{"formula": "Mg3Ca", "sg": "I4/mmm", "case": "on the lattice of CaAg3", "xc": "r2SCAN", "average distance from each atom to its closest neighbor [angstrom]": 3.033, "average of the 12 shortest interatomic distances from the Mg site [angstrom]": 3.068}
{"formula": "InZnScO4", "sg": "R3m", "case": "-2.4% uniaxial strain along [11-20], other dimensions held", "xc": "PBEsol", "average distance from each atom to its closest neighbor [angstrom]": 2.008, "minimum first-shell coordination distance d_min of In [angstrom]": 2.181, "longest In bond length in the first coordination shell [angstrom]": 2.231}
{"formula": "PtFeB", "sg": "Fmmm", "case": "on the lattice of FeCoB", "xc": "PBE", "average distance from each atom to its closest neighbor [angstrom]": 2.131, "average of the 15 shortest interatomic distances from the Pt site [angstrom]": 2.476}
{"formula": "WMoTe4", "case": "sheet, +1.6% biaxial strain in its plane", "xc": "PBEsol", "average distance from each atom to its closest neighbor [angstrom]": 2.716, "thickness d from the bottommost to the topmost atom [angstrom]": 3.570, "minimum first-shell coordination distance d_min of Te [angstrom]": 2.715, "longest Te bond length in the first coordination shell [angstrom]": 2.720}
{"formula": "germanium phosphide", "case": "nanosheet, +2.25% biaxial strain in its plane", "xc": "LDA", "average distance from each atom to its closest neighbor [angstrom]": 2.341, "thickness d from the bottommost to the topmost atom [angstrom]": 4.811, "minimum first-shell coordination distance d_min of Ge [angstrom]": 2.330, "longest Ge bond length in the first coordination shell [angstrom]": 2.471}
{"formula": "Hf2SrPbO6", "sg": "P4/mmm", "case": "on the lattice of BaSrHf2O6", "xc": "PBEsol", "average distance from each atom to its closest neighbor [angstrom]": 2.227, "average of the 12 shortest interatomic distances from the Pb site [angstrom]": 2.935}
{"formula": "Ba2NbSnO6", "sg": "P4/mmm", "case": "+1.5% biaxial strain in the (001) plane, other dimensions held", "xc": "PBE", "average distance from each atom to its closest neighbor [angstrom]": 2.253, "minimum first-shell coordination distance d_min of Nb [angstrom]": 1.956, "longest Nb bond length in the first coordination shell [angstrom]": 2.132}
{"formula": "3R-tungsten disulphide", "sg": "R3m", "case": "+2% uniaxial strain along [0001], other dimensions held", "xc": "PBE+D3(BJ)", "average distance from each atom to its closest neighbor [angstrom]": 2.409, "minimum first-shell coordination distance d_min of S [angstrom]": 2.409, "longest S bond length in the first coordination shell [angstrom]": 2.409}
{"formula": "NaScF4", "sg": "R-3m", "case": "+2.4% uniaxial strain along [0001], other dimensions held", "xc": "PBE", "average distance from each atom to its closest neighbor [angstrom]": 2.161, "minimum first-shell coordination distance d_min of F [angstrom]": 2.017, "longest F bond length in the first coordination shell [angstrom]": 2.683}
{"formula": "AlInN2", "sg": "P3m1", "case": "-3% biaxial strain in the (0001) plane, other dimensions held", "xc": "PBE", "average distance from each atom to its closest neighbor [angstrom]": 1.963, "minimum first-shell coordination distance d_min of Al [angstrom]": 1.855, "longest Al bond length in the first coordination shell [angstrom]": 1.957}
{"formula": "MnPtPdNi", "sg": "Pmmm", "case": "+3.6% shear strain between [001] and [100]", "xc": "PBEsol", "average distance from each atom to its closest neighbor [angstrom]": 2.596, "minimum first-shell coordination distance d_min of Pd [angstrom]": 2.596, "longest Pd bond length in the first coordination shell [angstrom]": 2.691}
{"formula": "BFN", "sg": "P4/mmm", "case": "+3% biaxial strain in the (001) plane, other dimensions held", "xc": "PBEsol", "remark": "not the ground state", "average distance from each atom to its closest neighbor [angstrom]": 2.171, "minimum first-shell coordination distance d_min of Fe [angstrom]": 2.055, "longest Fe bond length in the first coordination shell [angstrom]": 2.173}
{"formula": "VNb3C2", "sg": "P3m1", "case": "+4.5% shear strain between [1-100] and [11-20]", "xc": "PBE", "average distance from each atom to its closest neighbor [angstrom]": 2.115, "minimum first-shell coordination distance d_min of Nb [angstrom]": 2.152, "longest Nb bond length in the first coordination shell [angstrom]": 2.225}
{"formula": "NaSbSe2", "sg": "R-3m", "case": "on the lattice of NaAsSe2", "xc": "PBEsol", "average distance from each atom to its closest neighbor [angstrom]": 2.821, "average of the 6 shortest interatomic distances from the Sb site [angstrom]": 2.806}
{"formula": "PtCoFe2", "sg": "Pmmm", "case": "on the lattice of Fe2CoNi", "xc": "PBEsol", "average distance from each atom to its closest neighbor [angstrom]": 2.362, "average of the 12 shortest interatomic distances from the Pt site [angstrom]": 2.519}
{"formula": "Ba2ZnBiSb", "sg": "Ima2", "case": "+2.4% biaxial strain in the (100) plane, other dimensions held", "xc": "PBE", "average distance from each atom to its closest neighbor [angstrom]": 3.100, "minimum first-shell coordination distance d_min of Bi [angstrom]": 2.914, "longest Bi bond length in the first coordination shell [angstrom]": 2.914}
{"formula": "HgMn2Si", "sg": "Pmmm", "case": "on the lattice of Mn2HgGe", "xc": "PBE", "average distance from each atom to its closest neighbor [angstrom]": 2.642, "average of the 10 shortest interatomic distances from the Si site [angstrom]": 2.637}
{"formula": "AlGaP2S6", "case": "sheet", "xc": "PBEsol", "average distance from each atom to its closest neighbor [angstrom]": 2.175, "thickness d from the bottommost to the topmost atom [angstrom]": 3.292, "cell parameter a [angstrom]": 6.140, "average of the 6 shortest interatomic distances from the Ga site [angstrom]": 2.907}
{"formula": "ZnHgSeTe", "sg": "R3m", "case": "-3% uniaxial strain along [0001], other dimensions held", "xc": "PBE", "average distance from each atom to its closest neighbor [angstrom]": 2.561, "minimum first-shell coordination distance d_min of Hg [angstrom]": 2.695, "longest Hg bond length in the first coordination shell [angstrom]": 2.807}
{"formula": "Hf2ZrBa3O9", "sg": "P4/mmm", "case": "on the lattice of Ba3ZrTi2O9", "xc": "r2SCAN", "average distance from each atom to its closest neighbor [angstrom]": 2.201, "average of the 6 shortest interatomic distances from the Hf site [angstrom]": 2.034}
{"formula": "Ni3Pt3Fe2", "sg": "C2/m", "case": "+2% biaxial strain in the (001) plane, other dimensions held", "xc": "PBE", "average distance from each atom to its closest neighbor [angstrom]": 2.602, "minimum first-shell coordination distance d_min of Pt [angstrom]": 2.625, "longest Pt bond length in the first coordination shell [angstrom]": 2.816}
{"formula": "MoTa4S8", "sg": "P-3m1", "case": "+2.25% uniaxial strain along [0001], other dimensions held", "xc": "PBE+D3(BJ)", "average distance from each atom to its closest neighbor [angstrom]": 2.466, "minimum first-shell coordination distance d_min of Ta [angstrom]": 2.461, "longest Ta bond length in the first coordination shell [angstrom]": 2.477}
{"formula": "K3NaS2", "sg": "Fd-3m", "case": "on the lattice of NaAg3S2", "xc": "LDA", "average distance from each atom to its closest neighbor [angstrom]": 2.700, "average of the 2 shortest interatomic distances from the K site [angstrom]": 2.698}
{"formula": "gamma-indium monoselenide", "sg": "R3m", "case": "+3% uniaxial strain along [0001], other dimensions held", "xc": "PBE+D3(BJ)", "average distance from each atom to its closest neighbor [angstrom]": 2.665, "minimum first-shell coordination distance d_min of Se [angstrom]": 2.665, "longest Se bond length in the first coordination shell [angstrom]": 2.665}
{"formula": "Ni2GeSi", "sg": "P21/m", "case": "+2% uniaxial strain along [010], other dimensions held", "xc": "PBE", "average distance from each atom to its closest neighbor [angstrom]": 2.327, "minimum first-shell coordination distance d_min of Si [angstrom]": 2.294, "longest Si bond length in the first coordination shell [angstrom]": 2.433}
{"formula": "Ga3InTe4", "sg": "P3m1", "case": "on the lattice of InGa3Se4", "xc": "PBE+D3(BJ)", "average distance from each atom to its closest neighbor [angstrom]": 2.534, "average of the 3 shortest interatomic distances from the Te site [angstrom]": 2.628}
{"formula": "AlGaNAs", "sg": "P-6m2", "case": "on the lattice of GaAlNP", "xc": "PBE", "average distance from each atom to its closest neighbor [angstrom]": 2.152, "average of the 3 shortest interatomic distances from the As site [angstrom]": 2.152}
{"formula": "Cs2FCl", "sg": "R-3m", "case": "+2.4% biaxial strain in the (0001) plane, other dimensions held", "xc": "r2SCAN", "average distance from each atom to its closest neighbor [angstrom]": 3.215, "minimum first-shell coordination distance d_min of Cl [angstrom]": 3.477, "longest Cl bond length in the first coordination shell [angstrom]": 3.477}
{"formula": "strontium chloride", "sg": "P42/mnm", "case": "on the lattice of CaCl2", "xc": "PBE", "average distance from each atom to its closest neighbor [angstrom]": 2.747, "average of the 6 shortest interatomic distances from the Sr site [angstrom]": 2.767}
{"formula": "aluminium tantalate", "sg": "P-4m2", "case": "on the lattice of ScTaO4", "xc": "PBEsol", "average distance from each atom to its closest neighbor [angstrom]": 1.943, "average of the 4 shortest interatomic distances from the Al site [angstrom]": 1.949}
{"formula": "In4NP2Sb", "sg": "P-4m2", "case": "+2.25% shear strain between [001] and [100]", "xc": "r2SCAN", "average distance from each atom to its closest neighbor [angstrom]": 2.474, "minimum first-shell coordination distance d_min of In [angstrom]": 2.294, "longest In bond length in the first coordination shell [angstrom]": 2.768}
{"formula": "SbVBi2I2", "sg": "P-6m2", "case": "on the lattice of SbTaBi2I2", "xc": "PBE+D3(BJ)", "average distance from each atom to its closest neighbor [angstrom]": 3.051, "average of the 6 shortest interatomic distances from the V site [angstrom]": 2.924}